Computed values

r2SCAN gives Mo2Zn3O9 (P2_1/m) a mean vibrational wavenumber of the Zn sublattice of 174 cm^-1, a mean vibrational wavenumber of the Mo sublattice of 301 cm^-1 and a mean vibrational wavenumber of the O sublattice of 430 cm^-1.